Simulation summary

Nitrogen replacing oxygen (NO) (site 5 of 5) in TiSiO$_4$ (titanium orthosilicate) [C2] (12.5% N) was studied in DFT (LDA), where its net spin moment of the cell equals 1 μB and its largest spin moment on one atom equals 0.674 μB.